Compound	Space group	System	Theory	Remark	Surface energy [J/m2]
Cu5GaSi2Se8	P1	(-111) surface	r2SCAN meta-GGA	may be polar	0.4
(102) tetragonal Al2CaPt2 surface	I4/mmm	-	r2SCAN meta-GGA	-	1.3
(01-12) trigonal Bi3Cu4Y5 surface	P-3m1	-	r2SCAN meta-GGA	-	0.8
(211) cubic MoNi6Si surface	Fm-3m	-	r2SCAN meta-GGA	-	2.3
(110) monoclinic C2MnN2S2 surface	C2/m	-	r²SCAN+rVV10	-	0.2
(-111) triclinic S13Sc2Zr5 surface	P-1	-	r²SCAN+rVV10	-	0.5
ZrNi4Si2	P42/mnm	(201) surface, no spin	r2SCAN meta-GGA	-	2.3
(010) monoclinic B37N35 surface	Cm	-	r2SCAN meta-GGA	-	5.4
(010) monoclinic O7Sb2Si2 surface	C2/m	-	r2SCAN meta-GGA	perhaps lowered by a distortion	0.1
(10-12) hexagonal AlCMn2 surface	P6_3/mmc	-	r2SCAN meta-GGA	-	1.9
(10-1) monoclinic CoP2Ru surface	P2_1/m	spin polarization neglected	r2SCAN meta-GGA	-	1.5
(11-20) hexagonal As4Hf5 surface	P6_3/mcm	-	r2SCAN meta-GGA	-	1.1
(10-14) rhombohedral CTh2 surface	R-3m	-	r²SCAN+rVV10	-	1.2
(0001) trigonal Nd14O20Se surface	P-3	-	r²SCAN+U	-	0.9
(10-17) rhombohedral CFeNaO6Se surface	R3	-	r²SCAN+U	-	0.3
(001) triclinic AsBGe6Ni16Pt16Si24 surface	P1	spin polarization neglected	r2SCAN meta-GGA	-	0.9
(11-23) rhombohedral CuSbSc surface	R3m	-	r2SCAN meta-GGA	-	1.2
(010) orthorhombic Ba2Hf3O10S2Sr4 surface	Cmce	-	r2SCAN meta-GGA	-	0.4
(21-31) hexagonal Al6Be3Co2Th surface	P6/mmm	spin polarization neglected	r2SCAN meta-GGA	-	1.8
NaInS2	R-3m	(10-14) surface	r2SCAN meta-GGA	-	0.3
(114) tetragonal FePt2Zn surface	I4/mmm	-	r2SCAN meta-GGA	-	1.9
(013) orthorhombic Mg5Mn2O8 surface	Immm	-	r²SCAN+U	may be polar	1.7
HgGeSiO5	C2/c	(001) surface	r2SCAN meta-GGA	-	0.8
FeCo2Ge4	C2/m	(001) surface	r2SCAN meta-GGA	-	1.3
(0001) hexagonal HgMoTe2 surface	P6_3/mmc	-	r²SCAN+rVV10	-	0.2
SnSi9	Imm2	(010) surface	r2SCAN meta-GGA	-	1.5
(10-12) hexagonal B2Co3Y surface	P6/mmm	-	r2SCAN meta-GGA	-	2.5
(11-21) hexagonal AcAl9Co2 surface	P6/mmm	spin polarization neglected	r2SCAN meta-GGA	-	1.4
(111) cubic Ga2IrNi surface	Fm-3m	spin polarization neglected	r²SCAN+rVV10	-	1.3
(131) monoclinic CuO6V2 surface	P2_1/c	-	r2SCAN meta-GGA	perhaps lowered by a distortion	0.7
(20-1) monoclinic F8S surface	C2/c	-	r²SCAN+rVV10	-	0.1
(210) orthorhombic InPdSn surface	Cmce	-	r2SCAN meta-GGA	-	0.8